DFT results

crystal & space group & system & method & theoretical E$_g$ [eV] \\
\hline
C16H11ClO & P1 & +2.25% uniaxial strain along [010] & MS1 & 2.50 \\
Hf$_4$FeGa & P4/mcc, #124 & - & HISS+SOC & 0.00 \\
AgCu$_2$I$_4$ & P$\bar{4}$2m, #111 & external pressure of 1 GPa & hybrid DFT (HSE06) & 0.00 \\
Ba3Ta2CrO9 & P-3m1 & +2% uniaxial strain along [0001], other dimensions held & hybrid DFT (HSE06) & 0.00 \\
Co$_{15}$AgSn$_4$ & P4/mmm, #123 & - & HISS & 0.00 \\
YZnGa & Imm2, #44 & -2% strain applied along the [001] axis & DFT (PBEsol) & 0.00 \\
Ba4Zr3S10 & I4/mmm & +3% uniaxial strain along [110] & TM & 0.51 \\
BaSrMg$_2$Ag$_2$ & Cmmm, #65 & - & MVS & 0.00 \\
In$_2$Al$_6$As$_7$Sb & P3m1, #156 & - & hybrid DFT (HSE06) & 0.28 \\
Ni$_3$Fe$_4$ & I4/mmm, #139 & - & PBEsol+DMFT & 0.00 \\
LuNi$_2$Ge$_2$ & I4/mmm, #139 & in the UNi$_2$Ge$_2$ lattice & rVV10 & 0.00 \\
C5H6O2 & P21/c & at 4.5 GPa & B1WC & 3.71 \\